{"formula": "ZrTi3Mo6Cr2", "sg": "R3m", "case": "at the lattice parameters of Hf3ZrMo6Cr2", "xc": "revTPSS", "average DOS within approximately ±0.4 eV of the Fermi level [states/eV per atom]": 0.749}
{"formula": "Sb2Al3As5", "sg": "I-4m2", "case": "under 3 GPa", "xc": "hybrid DFT (HSE06)", "calculated E_gap [eV]": 0.00}
{"formula": "Cu2SnGeO6", "sg": "Pmm2", "xc": "r²SCAN+D3(BJ)", "remark": "not the ground state; without LO-TO splitting", "highest Γ-point phonon frequency [cm^-1]": 795}
{"formula": "Zr2SSeTe2", "sg": "P3m1", "case": "+1% [11-20] uniaxial strain, lateral dimensions fixed", "xc": "r²SCAN+D3(BJ)", "remark": "without LO-TO splitting", "highest Γ-point phonon frequency [cm^-1]": 288}
{"formula": "NbTa2W3", "sg": "P4/mmm", "xc": "DFT (r2SCAN)", "atomic volume [Å^3/atom]": 16.8}
{"formula": "Al2B4N5As", "sg": "R3", "xc": "DFT (PBEsol)", "effective mass of electrons [m_e]": 1.17}
{"formula": "W2IrCo", "sg": "P4/mmm", "xc": "r²SCAN+SOC", "atomic volume [Å^3/atom]": 13.9}
{"formula": "Hg3NI3", "sg": "Pm", "xc": "DFT (PBEsol)", "remark": "doubtful: the gap is so narrow that the bands may be crossed or inverted", "calculated E_gap [eV]": 0.03}